Relaxed structures from a DFT study of the reaction NH3(g) + C2H5* → NH2* + C2H6(g) (exchange with a surface group; the molecule's H atom bonds to the surface group's C atom, and the rest of the molecule stays on the surface) at a surface In atom on otherwise clean InN(10-10)

They can include metastable forms and reference structures, such as a clean host or a free molecule. Learned potentials proposed many of the starting structures, and made any amorphous part.

A slab (C2H25In48N49), relaxed in r2SCAN+rVV10 with the first 48 atoms held:
124
Lattice="14.1508 0 0 0 11.4112 0 0 0 25" pbc="T T F"
H 0 5.147 6
H 3.538 5.147 6
H 7.075 5.147 6
H 10.613 5.147 6
H 0 10.852 6
H 3.538 10.852 6
H 7.075 10.852 6
H 10.613 10.852 6
H 0 2.487 6.701
H 3.538 2.487 6.701
H 7.075 2.487 6.701
H 10.613 2.487 6.701
H 0 8.193 6.701
H 3.538 8.193 6.701
H 7.075 8.193 6.701
H 10.613 8.193 6.701
In 0 0 7.658
In 3.538 0 7.658
In 7.075 0 7.658
In 10.613 0 7.658
N 0 2.165 7.658
N 3.538 2.165 7.658
N 7.075 2.165 7.658
N 10.613 2.165 7.658
In 0 5.706 7.658
In 3.538 5.706 7.658
In 7.075 5.706 7.658
In 10.613 5.706 7.658
N 0 7.87 7.658
N 3.538 7.87 7.658
N 7.075 7.87 7.658
N 10.613 7.87 7.658
In 1.769 2.853 8.68
In 5.307 2.853 8.68
In 8.844 2.853 8.68
In 12.382 2.853 8.68
N 1.769 5.018 8.68
N 5.307 5.018 8.68
N 8.844 5.018 8.68
N 12.382 5.018 8.68
In 1.769 8.558 8.68
In 5.307 8.558 8.68
In 8.844 8.558 8.68
In 12.382 8.558 8.68
N 1.769 10.723 8.68
N 5.307 10.723 8.68
N 8.844 10.723 8.68
N 12.382 10.723 8.68
N 1.781 2.14 10.706
N 5.316 2.13 10.693
N 8.831 2.142 10.705
N 12.373 2.139 10.711
In 1.766 5.649 10.734
In 8.847 5.647 10.733
In 12.38 5.647 10.744
In 5.309 5.663 10.722
N 1.767 7.831 10.703
N 5.306 7.84 10.703
N 8.845 7.828 10.699
N 12.383 7.831 10.703
In 1.767 11.373 10.736
In 5.308 11.368 10.732
In 8.846 11.378 10.728
In 12.381 11.37 10.736
In 0.005 2.84 11.697
In 3.569 2.832 11.722
In 7.061 2.838 11.749
In 10.591 2.847 11.722
In 7.081 8.547 11.686
In 10.613 8.541 11.694
In -0.001 8.552 11.694
In 3.533 8.558 11.686
N 0.004 4.997 11.776
N 3.55 4.994 11.752
N 7.064 5.001 11.755
N 10.608 5.005 11.779
N 3.538 10.707 11.764
N 7.083 10.698 11.757
N 10.607 10.697 11.763
N 14.149 10.707 11.771
In 7.074 0.009 13.835
N 0.009 2.119 13.787
N 10.598 2.128 13.79
N 3.571 2.153 13.774
N 7.055 2.162 13.786
In 3.502 5.648 13.818
In 7.141 5.632 13.828
N 0.004 7.821 13.781
N 3.543 7.807 13.773
N 7.079 7.803 13.777
N 10.602 7.819 13.785
In 3.534 0 13.868
In 10.584 5.648 13.904
In 0.003 5.661 13.895
In 10.621 11.386 13.855
In 14.149 11.376 13.89
In 12.378 3.001 14.526
In 1.777 8.713 14.532
In 5.311 8.734 14.488
In 8.836 8.715 14.538
In 12.378 8.702 14.536
In 1.794 2.983 14.551
In 8.826 2.932 14.734
N 5.312 4.953 14.744
N 1.78 5.016 14.841
N 12.377 5.022 14.828
N 1.777 10.731 14.824
N 5.316 10.742 14.797
N 8.837 10.743 14.842
N 12.373 10.724 14.832
In 5.317 2.76 14.934
N 8.834 5.003 14.877
H 5.31 5.287 15.71
H 8.789 0.626 16.152
N 8.741 1.59 16.579
H 3.102 1.275 16.775
C 5.084 2.152 17.022
H 5.566 1.177 17.134
H 7.865 1.672 17.088
H 9.498 1.692 17.247
H 3.076 2.994 17.234
C 3.602 2.041 17.38
H 5.589 2.871 17.675
H 3.442 1.758 18.426

A slab (C2H25In48N49), relaxed in r2SCAN+rVV10 with the first 48 atoms held:
124
Lattice="14.1508 0 0 0 11.4112 0 0 0 25" pbc="T T F"
H 0 5.147 6
H 3.538 5.147 6
H 7.075 5.147 6
H 10.613 5.147 6
H 0 10.852 6
H 3.538 10.852 6
H 7.075 10.852 6
H 10.613 10.852 6
H 0 2.487 6.701
H 3.538 2.487 6.701
H 7.075 2.487 6.701
H 10.613 2.487 6.701
H 0 8.193 6.701
H 3.538 8.193 6.701
H 7.075 8.193 6.701
H 10.613 8.193 6.701
In 0 0 7.658
In 3.538 0 7.658
In 7.075 0 7.658
In 10.613 0 7.658
N 0 2.165 7.658
N 3.538 2.165 7.658
N 7.075 2.165 7.658
N 10.613 2.165 7.658
In 0 5.706 7.658
In 3.538 5.706 7.658
In 7.075 5.706 7.658
In 10.613 5.706 7.658
N 0 7.87 7.658
N 3.538 7.87 7.658
N 7.075 7.87 7.658
N 10.613 7.87 7.658
In 1.769 2.853 8.68
In 5.307 2.853 8.68
In 8.844 2.853 8.68
In 12.382 2.853 8.68
N 1.769 5.018 8.68
N 5.307 5.018 8.68
N 8.844 5.018 8.68
N 12.382 5.018 8.68
In 1.769 8.558 8.68
In 5.307 8.558 8.68
In 8.844 8.558 8.68
In 12.382 8.558 8.68
N 1.769 10.723 8.68
N 5.307 10.723 8.68
N 8.844 10.723 8.68
N 12.382 10.723 8.68
N 1.784 2.141 10.708
N 5.318 2.13 10.694
N 8.83 2.141 10.704
N 12.371 2.138 10.708
In 1.767 5.649 10.735
In 8.846 5.647 10.733
In 12.379 5.648 10.743
In 5.309 5.663 10.722
N 1.769 7.831 10.703
N 5.305 7.84 10.703
N 8.844 7.828 10.699
N 12.383 7.831 10.703
In 1.768 11.373 10.736
In 5.308 11.368 10.733
In 8.844 11.378 10.727
In 12.38 11.37 10.735
In 0.003 2.841 11.691
In 3.572 2.83 11.726
In 10.589 2.848 11.719
In 7.08 8.547 11.688
In 10.612 8.54 11.693
In -0.001 8.552 11.693
In 3.534 8.56 11.688
In 7.062 2.838 11.752
N 0.004 4.998 11.775
N 3.551 4.992 11.755
N 7.064 5 11.756
N 10.608 5.005 11.778
N 3.538 10.71 11.768
N 7.083 10.698 11.759
N 10.607 10.695 11.759
N 14.149 10.707 11.769
In 7.075 0.012 13.839
N 0.005 2.118 13.779
N 10.598 2.127 13.783
N 3.573 2.152 13.788
N 7.054 2.164 13.788
In 7.14 5.63 13.829
In 3.507 5.651 13.819
N 0.001 7.822 13.781
N 3.545 7.809 13.775
N 7.078 7.802 13.778
N 10.602 7.818 13.785
In 10.621 11.386 13.849
In 10.583 5.647 13.904
In 14.149 5.664 13.892
In 3.533 11.408 13.877
In 14.147 11.374 13.886
In 1.786 2.991 14.532
In 12.375 3 14.519
In 1.776 8.711 14.532
In 5.313 8.736 14.492
In 8.836 8.713 14.538
In 12.376 8.704 14.536
In 8.826 2.929 14.736
N 5.312 4.953 14.746
N 1.779 5.018 14.836
N 12.377 5.02 14.828
N 1.772 10.729 14.823
N 5.318 10.744 14.8
N 8.839 10.741 14.839
N 12.371 10.726 14.831
In 5.313 2.759 14.949
N 8.834 5.001 14.877
H 5.315 5.294 15.71
H 8.843 0.621 16.149
N 8.84 1.585 16.577
C 5.356 2.235 17.071
H 5.91 1.295 17.152
H 8.011 1.684 17.156
H 9.651 1.677 17.179
H 4.333 1.988 17.372
H 6.921 3.671 17.639
H 5.291 4.227 17.945
C 5.927 3.338 17.96
H 6.008 3.03 19.008

A slab (C2H25In48N49), relaxed in r2SCAN+rVV10 with the first 48 atoms held:
124
Lattice="14.1508 0 0 0 11.4112 0 0 0 25" pbc="T T F"
H 0 5.147 6
H 3.538 5.147 6
H 7.075 5.147 6
H 10.613 5.147 6
H 0 10.852 6
H 3.538 10.852 6
H 7.075 10.852 6
H 10.613 10.852 6
H 0 2.487 6.701
H 3.538 2.487 6.701
H 7.075 2.487 6.701
H 10.613 2.487 6.701
H 0 8.193 6.701
H 3.538 8.193 6.701
H 7.075 8.193 6.701
H 10.613 8.193 6.701
In 0 0 7.658
In 3.538 0 7.658
In 7.075 0 7.658
In 10.613 0 7.658
N 0 2.165 7.658
N 3.538 2.165 7.658
N 7.075 2.165 7.658
N 10.613 2.165 7.658
In 0 5.706 7.658
In 3.538 5.706 7.658
In 7.075 5.706 7.658
In 10.613 5.706 7.658
N 0 7.87 7.658
N 3.538 7.87 7.658
N 7.075 7.87 7.658
N 10.613 7.87 7.658
In 1.769 2.853 8.68
In 5.307 2.853 8.68
In 8.844 2.853 8.68
In 12.382 2.853 8.68
N 1.769 5.018 8.68
N 5.307 5.018 8.68
N 8.844 5.018 8.68
N 12.382 5.018 8.68
In 1.769 8.558 8.68
In 5.307 8.558 8.68
In 8.844 8.558 8.68
In 12.382 8.558 8.68
N 1.769 10.723 8.68
N 5.307 10.723 8.68
N 8.844 10.723 8.68
N 12.382 10.723 8.68
N 1.784 2.139 10.706
N 5.318 2.13 10.695
N 8.827 2.143 10.706
N 12.372 2.138 10.708
In 1.767 5.649 10.735
In 8.846 5.646 10.733
In 12.381 5.647 10.744
In 5.31 5.662 10.723
N 1.769 7.83 10.702
N 5.306 7.839 10.703
N 8.844 7.827 10.699
N 12.384 7.831 10.703
In 1.769 11.372 10.737
In 5.309 11.368 10.735
In 8.844 11.378 10.728
In 12.381 11.369 10.735
In 0.005 2.841 11.689
In 3.572 2.83 11.725
In 10.589 2.848 11.718
In 7.081 8.548 11.688
In 10.612 8.538 11.692
In -0.001 8.552 11.693
In 3.534 8.56 11.686
In 7.059 2.836 11.76
N 0.004 4.997 11.775
N 3.551 4.993 11.753
N 7.064 4.999 11.757
N 10.608 5.006 11.779
N 3.539 10.709 11.769
N 7.084 10.699 11.761
N 10.607 10.694 11.757
N 14.149 10.706 11.771
In 7.076 0.011 13.844
N 0.006 2.12 13.778
N 10.599 2.127 13.779
N 3.576 2.153 13.782
N 7.053 2.164 13.802
In 7.141 5.631 13.83
In 3.505 5.65 13.82
N 0.004 7.823 13.782
N 3.543 7.808 13.774
N 7.079 7.802 13.777
N 10.604 7.819 13.784
In 10.624 11.385 13.845
In 3.535 0 13.877
In 10.585 5.649 13.903
In 0.001 5.664 13.896
In 14.148 11.378 13.889
In 1.791 2.988 14.53
In 12.376 3.004 14.514
In 1.777 8.718 14.528
In 5.312 8.733 14.49
In 8.837 8.713 14.534
In 12.379 8.708 14.534
In 8.832 2.931 14.737
N 5.313 4.956 14.744
N 1.779 5.015 14.837
N 12.377 5.022 14.829
N 1.775 10.735 14.828
N 5.318 10.741 14.8
N 8.843 10.74 14.838
N 12.371 10.73 14.835
N 8.836 5.003 14.875
In 5.317 2.761 14.96
H 5.305 5.295 15.707
H 8.864 0.613 16.132
N 8.887 1.575 16.57
H 4.523 1.316 17.091
H 9.731 1.651 17.127
C 5.062 2.266 17.074
H 8.092 1.667 17.194
H 3.346 3.595 17.384
H 6.03 2.073 17.543
C 4.315 3.358 17.837
H 4.88 4.294 17.862
H 4.125 3.075 18.877
